Calculations on Rb<sub>3</sub>Ag<sub>2</sub>PuCl<sub>9</sub> (C2/m) with r2SCAN+rVV10 yield an n-type DOS effective mass of 9.4 m0, a conduction-band effective DOS at 300 K of 7.3e+20 cm^-3, a ΔE to next CB (same spin) of 0.22 eV, a hole eff. mass of 4.6 m0, a m<sub>dh</sub>* of 6.3 m0 and a N<sub>V</sub> (300 K) of 3.9e+20 cm^-3.
With r2SCAN+rVV10, we obtain for KNiAs (C2/m) an ε<sub>2</sub> at 3 eV excluding the intraband (Drude) term of 4.7 and an ε<sub>2</sub> at 5 eV excluding the intraband (Drude) term of 4.2.